Simulation summary

DFT (r2SCAN) run on monoclinic Zr4GaSi3 [Cm, monoclinic] finished: volume = 18.0 Å³ per atom
r2SCAN+rVV10 run on rhombohedral BaSrO2 [R-3m, rhombohedral] finished: bulk modulus = 86 GPa
HSE06 (on a learned potential's structures, which DFT didn't relax again where its forces were small, with any size correction from that potential's own relaxations, and in HSE06's lattice) run on Ca5Pb2O8 [Immm], ion: Cu, by: interstitial, directions: 1 finished: migration barrier for interstitial Cu along the easiest path, by HSE06 = 2.81 eV
DFT (r2SCAN) run on trigonal CsZr5O2N4 [P-3m1, trigonal] finished: volume = 13.5 Å³ per atom
DFT (r2SCAN) run on monoclinic NbB2 [C2/m, monoclinic] finished: volume = 9.7 Å³ per atom
RPBE run on monoclinic LiMn5N6 [C2/m, monoclinic], (10-1) slab, slab: large finished: adsorption energy of H by RPBE = -0.67 eV
DFT (r2SCAN) run on Ca7BeZn16Sb16 [P3m1], (10-12) surface finished: surface energy = 0.43 J/m²
DFT (r2SCAN) run on sulvanite-type Cu3VSe4 finished: energy of formation = -0.58 eV per atom
DFT (r2SCAN) run on trigonal Na3Ga3WO6(AsO4)2 [P321, trigonal] finished: volume = 12.8 Å³ per atom
DFT (r2SCAN) run on orthorhombic Ru2PtGa4 [Amm2, orthorhombic], (010) slab finished: work function = 4.77 eV
DFT (r2SCAN) run on LaTiSbO6 [P312], (11-22) surface finished: surface energy = 1.04 J/m²
DFT (r2SCAN) run on orthorhombic RbKSc18Zr8O4 [Pmm2, orthorhombic] finished: energy of formation = -0.71 eV per atom